DFT results

formula & space group & functional & result & experimental value \\
\hline
K$_{2}$Hg$_{2}$Sb$_{2}$Te$_{5}$Se & Pmn2$_{1}$, orthorhombic & r²SCAN & shear modulus 6 GPa; Young's modulus (Y) 15 GPa & - \\
2H-WSe$_{2}$ & - & r2SCAN+rVV10 & B$_{0}$ 52 GPa & bulk modulus 72 GPa \\